Computed values

gas-phase reaction Sn(NMe2)(OH)3 → Sn(NMe2)(OH)2 + OH; PBE0-D3(BJ); Sn-O bond length to the leaving ligand in the reactant: 1.958 angstrom; total Wiberg-Mayer bond index to the leaving ligand: 0.72; relaxed force constant of the bond that breaks: 329 N/m; Bader fragment charge of the leaving ligand before dissociation: -0.63 e; electronic dissociation energy to unrelaxed fragments: 370 kJ/mol
gas-phase reaction SnCl4(OH2) → SnCl4 + H2O; PBE0-D3(BJ); Sn-O bond length to the leaving ligand in the reactant: 2.473 angstrom; total Wiberg-Mayer bond index to the leaving ligand: 0.18; relaxed force constant of the bond that breaks: 23 N/m; Bader fragment charge of the leaving ligand before dissociation: 0.04 e; electronic dissociation energy to unrelaxed fragments: 56 kJ/mol
gas-phase reaction Sn(OH)3 → Sn(OH)2 + OH; PBE0-D3(BJ); Sn-O bond length to the leaving ligand in the reactant: 1.972 angstrom; total Wiberg-Mayer bond index to the leaving ligand: 0.80; relaxed force constant of the bond that breaks: 283 N/m; Bader fragment charge of the leaving ligand before dissociation: -0.60 e; electronic dissociation energy to unrelaxed fragments: 208 kJ/mol
gas-phase reaction SnCl3(OCH2CF3) → SnCl3 + OCH2CF3; PBE0-D3(BJ); Sn-O bond length to the leaving ligand in the reactant: 1.948 angstrom; total Wiberg-Mayer bond index to the leaving ligand: 0.70; relaxed force constant of the bond that breaks: 323 N/m; Bader fragment charge of the leaving ligand before dissociation: -0.62 e; electronic dissociation energy to unrelaxed fragments: 308 kJ/mol
the gas-phase reaction Sn(OEt)2 → Sn(OEt) + OEt; PBE0-D3(BJ); Sn-O bond length to the leaving ligand in the reactant: 1.987 angstrom; total Wiberg-Mayer bond index to the leaving ligand: 0.81; relaxed force constant of the bond that breaks: 282 N/m; Bader fragment charge of the leaving ligand before dissociation: -0.66 e; electronic dissociation energy to unrelaxed fragments: 352 kJ/mol